Computed values

One impact of a neutral 25 eV Ar atom on chlorine-terminated Si0.5Ge0.5 (100) in the 2×1 reconstruction with singly capped dimer atoms (incident along the normal, on a line that passes 0.53 Å from Cl 2.0 Å above the top and 1.22 Å from Ge at the top, slab at 0 K, depths below the host's highest atom, negative above it) was studied in r2SCAN molecular dynamics (remark: one trajectory, not a mean), where its ΔE_pot(t = 1.2 fs) equals -0.01 eV, its ΔE_pot(t = 7.1 fs) equals 0.07 eV, its ΔE_pot(t = 13 fs) equals 0.98 eV, its ΔE_pot(t = 19.3 fs) equals 6.17 eV, its ΔE_pot(t = 25.7 fs) equals 12.62 eV and its ΔE_pot(t = 29.6 fs) equals 11.67 eV. One impact of a neutral 8 eV He atom on pristine W(100) (incident along the normal, on a line that passes 0.42 Å from W at the top and 1.76 Å from W 1.5 Å below the top, slab at 0 K, depths below the host's highest atom, negative above it) was studied in r2SCAN molecular dynamics (remark: one trajectory, not a mean), where its ΔE_pot(t = 20.2 fs) equals 0.65 eV, its ΔE_pot(t = 23.7 fs) equals 0.31 eV, its ΔE_pot(t = 27.1 fs) equals 0.14 eV, its ΔE_pot(t = 30.6 fs) equals 0.10 eV, its ΔE_pot(t = 34 fs) equals 0.12 eV and its ΔE_pot(t = 79.2 fs) equals 0.39 eV. Within r2SCAN molecular dynamics, one impact of a neutral 6.8 eV Xe atom on bare Pt(111) (incident at 45° from the normal, on a line that passes 0.97 Å from Pt at the top and 1.34 Å from Pt at the top, slab at 0 K, depths below the host's highest atom, negative above it) (remark: one trajectory, not a mean) is found to have a ΔE_pot(t = 369.3 fs) of 0.93 eV. One impact of a neutral 25 eV Ar atom on pristine Mo(110) (incident along the normal, aimed at a point 0.1 Å from the middle of the widest gap between the top atoms, on a line that passes 1.56 Å from Mo at the top and 1.72 Å from Mo at the top, slab at 0 K, depths below the host's highest atom, negative above it) was studied in r2SCAN molecular dynamics (remark: one trajectory, not a mean), where its ΔE_pot(t = 48.8 fs) equals 11.66 eV, its ΔE_pot(t = 116.5 fs) equals 16.29 eV, its ΔE_pot(t = 137.1 fs) equals 17.40 eV, its ΔE_pot(t = 156.3 fs) equals 15.78 eV, its ΔE_pot(t = 193.9 fs) equals 13.15 eV and its ΔE_pot(t = 234 fs) equals 9.68 eV. Within r2SCAN molecular dynamics, the recoil ejection of F from the surface of bare TiN(100) + 2.8 F/nm² (kick along the outward normal to the F atom, which has 1 F-Ti bond to the surface and is outermost, 0.71 nm² cell at 0 K, one trajectory after a recoil of 6.479 eV) (remark: the fragment may still share charge with the slab where its flight was stopped) is found to have a ΔE_pot(t = 6.9 fs) of 1.31 eV, a ΔE_pot(t = 14.91 fs) of 2.76 eV, a ΔE_pot(t = 22.7 fs) of 3.63 eV, a ΔE_pot(t = 33.47 fs) of 4.28 eV and a ΔE_pot(t = 45.47 fs) of 4.47 eV. Within r2SCAN molecular dynamics, one impact of a neutral 25 eV Ar atom on F-terminated Si(100)-(2×1) (one F per dimer atom) (incident along the normal, aimed at a point 0.1 Å from the highest atom, which is F, on a line that passes 0.11 Å from F 1.5 Å above the top and 0.60 Å from Si at the top, slab at 0 K, depths below the host's highest atom, negative above it) (remark: one trajectory, not a mean) is found to have a ΔE_pot(t = 483.3 fs) of 9.64 eV. Within r2SCAN molecular dynamics, one impact of a neutral 14 eV Ar atom on C(0001) (graphite) (incident at 60° from the normal, on a line that passes 1.80 Å from C at the top and 0.95 Å from C at the top, slab at 0 K, depths below the host's highest atom, negative above it) (remark: one trajectory, not a mean) is found to have a ΔE_pot(t = 1.3 fs) of -0.03 eV, a ΔE_pot(t = 9.2 fs) of 0.00 eV, a ΔE_pot(t = 17.1 fs) of 0.17 eV, a ΔE_pot(t = 25.1 fs) of 0.68 eV, a ΔE_pot(t = 33.4 fs) of 1.51 eV and a ΔE_pot(t = 42 fs) of 2.35 eV. The recoil ejection of Cl from the surface of Ge(111):Cl (1 Cl on each outermost Ge) (kick along the outward normal to the Cl atom, which has 1 Cl-Ge bond to the surface and is outermost, 1.25 nm² cell at 0 K, one trajectory after a recoil of 3.943 eV) was studied in r2SCAN molecular dynamics, where its ΔE_pot(t = 13.38 fs) equals 1.10 eV, its ΔE_pot(t = 25.88 fs) equals 2.02 eV, its ΔE_pot(t = 45.57 fs) equals 2.81 eV, its ΔE_pot(t = 71.47 fs) equals 3.20 eV and its ΔE_pot(t = 102.73 fs) equals 3.33 eV. The recoil ejection of Al from the surface of pristine Al(111) (kick 50° from the outward normal at a random open azimuth to the Al atom, which has 9 Al-Al bonds to the surface and is outermost, 0.83 nm² cell at 0 K, one trajectory after a recoil of 6.658 eV) was studied in r2SCAN molecular dynamics, where its ΔE_pot(t = 81.51 fs) equals 3.90 eV, its ΔE_pot(t = 98.33 fs) equals 4.18 eV, its ΔE_pot(t = 119.93 fs) equals 4.43 eV and its ΔE_pot(t = 143.37 fs) equals 4.64 eV. Within r2SCAN molecular dynamics, the recoil ejection of Si from the surface of NH2- and NH-containing a-Si3N4 in a rearranged atomic configuration (kick along the outward normal to the Si atom, which has 4 Si-N bonds to the surface and lies 3.29 Å below the highest atom, 1.16 nm² cell at 0 K, one trajectory after a recoil of 19.35 eV) (remark: a learned potential made the glass) is found to have a ΔE_pot(t = 4.81 fs) of 3.26 eV, a ΔE_pot(t = 10.4 fs) of 5.18 eV, a ΔE_pot(t = 16.51 fs) of 6.89 eV, a ΔE_pot(t = 21.97 fs) of 8.73 eV, a ΔE_pot(t = 29.17 fs) of 10.79 eV and a ΔE_pot(t = 37.57 fs) of 12.43 eV. Within r2SCAN molecular dynamics, one impact of a neutral 5 eV H atom on fluorinated monoclinic HfO2(-111), with 18.3 F per nm² (incident along the normal, aimed at a point 0.1 Å from the highest Hf atom, on a line that passes 0.54 Å from F 1.8 Å above the top and 0.10 Å from Hf at the top, slab at 0 K, depths below the host's highest atom, negative above it) (remark: the total energy wasn't well conserved; one trajectory, not a mean) is found to have a ΔE_pot(t = 81.8 fs) of 0.52 eV. Within r2SCAN molecular dynamics, one impact of a neutral 25 eV Ar atom on pristine Cu(111) (incident along the normal, aimed at a point 0.1 Å from the highest Cu atom, on a line that passes 0.10 Å from Cu at the top and 1.36 Å from Cu 2.1 Å below the top, slab at 0 K, depths below the host's highest atom, negative above it) (remark: one trajectory, not a mean) is found to have a ΔE_pot(t = 1.2 fs) of -0.03 eV, a ΔE_pot(t = 7.1 fs) of -0.02 eV, a ΔE_pot(t = 13 fs) of 0.15 eV, a ΔE_pot(t = 19 fs) of 1.34 eV, a ΔE_pot(t = 25.6 fs) of 12.70 eV and a ΔE_pot(t = 27.1 fs) of 16.06 eV. The recoil ejection of O from the surface of monolayer of MoS2, then modified (added O: 0.7 per nm²) (kick along the outward normal to the O atom, which has 1 O-S bond to the surface and is outermost, 1.40 nm² cell at 0 K, one trajectory after a recoil of 4.231 eV) was studied in r2SCAN molecular dynamics, where its ΔE_pot(t = 8.63 fs) equals 2.31 eV, its ΔE_pot(t = 27.52 fs) equals 3.54 eV, its ΔE_pot(t = 48.52 fs) equals 3.57 eV and its ΔE_pot(t = 72.52 fs) equals 3.65 eV. The recoil ejection of F from the surface of fluorinated MgO(111), with 13.1 bridging F per nm² (kick along the outward normal to the F atom, which has 3 F-Mg bonds to the surface and is outermost, 0.91 nm² cell at 0 K, one trajectory after a recoil of 9.176 eV) was studied in r2SCAN molecular dynamics (remark: the fragment may still share charge with the slab where its flight was stopped), where its ΔE_pot(t = 5.68 fs) equals 1.00 eV, its ΔE_pot(t = 11.91 fs) equals 2.81 eV, its ΔE_pot(t = 17.83 fs) equals 4.20 eV, its ΔE_pot(t = 26.1 fs) equals 5.55 eV, its ΔE_pot(t = 35.95 fs) equals 6.61 eV and its ΔE_pot(t = 45.47 fs) equals 7.06 eV.